DFT (r2SCAN) gives Al diffusion via vacancies in orthorhombic NiSi (nickel monosilicide) (Pnma, orthorhombic) (substitutional on the Si site, paired with a Si vacancy, b < a < c setting, chemical potentials limited by the elemental phases or spontaneous vacancy formation, competing compounds neglected) (remark: this method missed its lab check; an upper bound; diffusion in real samples may be far faster) an activation energy of diffusion with equilibrium vacancies (Ni-rich) of 2.19 eV and an activation energy of diffusion with equilibrium vacancies (Si-rich) of 3.14 eV.

RPBE on r2SCAN geometries predicts that Zr diffusion via vacancies in tetragonal TiAl₃ (titanium trialuminide) (I4/mmm, tetragonal) (substitutional on the Al site, paired with an Al vacancy, chemical potentials limited by the elemental phases or spontaneous vacancy formation, competing compounds neglected) (remark: the same calculation in r2SCAN missed its lab check; an upper bound; diffusion in real samples may be far faster) has an activation energy of diffusion with equilibrium vacancies (Ti-rich) of 2.70 eV and an activation energy of diffusion with equilibrium vacancies (Al-rich) of 3.22 eV.

PBEsol on r2SCAN geometries gives Ru migration by the vacancy mechanism in MoP (P-6m2) (on P's site, paired with a vacancy of P, rich limits set by the pure elements or spontaneous vacancies, ignoring other compounds) (remark: the same calculation in r2SCAN missed its lab check; an upper bound; a lower path may be missing; diffusion in real samples may be far faster) an activation energy of diffusion with equilibrium vacancies (Mo-rich) of 2.72 eV and an activation energy of diffusion with equilibrium vacancies (P-rich) of 4.25 eV.

RPBE on r2SCAN geometries gives Mn diffusion via vacancies in cubic RuAl (ruthenium aluminide) (Pm3̄m, cubic) (substitutional on the Al site, paired with an Al vacancy, chemical potentials limited by the elemental phases or spontaneous vacancy formation, competing compounds neglected) (remark: the same calculation in r2SCAN missed its lab check; the vacancy wasn't relaxed in its final electronic state; diffusion in real samples may be far faster) an activation energy of diffusion with equilibrium vacancies (Ru-rich) of 6.03 eV and an activation energy of diffusion with equilibrium vacancies (Al-rich) of 7.30 eV.